DFT results

We ran r2SCAN+rVV10 on the (20-3) surface of TeBr [#12] and found that its γ_surf is 0.19 J/m².
When the (132) surface of Cd4ZnS5 [I-4] is calculated with r2SCAN+rVV10, the γ_surf is 0.60 J/m².
We ran r²SCAN on the (105) surface of Ti2PdCu2 [Immm] and found that its γ_surf is 1.88 J/m².
We ran r2SCAN+rVV10 on the (100) surface of TlGaSe₂ (thallium gallium selenide) [#140] and found that its γ_surf is 0.34 J/m².
When the (312) surface of V-Ni-Ga compound V₆NiGa [#200] is calculated with r²SCAN, the γ_surf is 2.54 J/m².
We ran r2SCAN+rVV10 on the (111) surface of cubic SrCl₂ and found that its γ_surf is 0.31 J/m².
We ran r²SCAN on the (11-20) surface of Sc-Mg-In compound ScMgIn [#189] and found that its γ_surf is 1.12 J/m².
When the (2-21) surface of ZrWO₄ (zirconium tungsten oxide) [#2] is calculated with r²SCAN, the γ_surf is 1.48 J/m².